Computed values

## cubic Ti₆PtSn (space group Pm3̄)
DFT (PBEsol) results
volume per atom: 16.3 Å^3/atom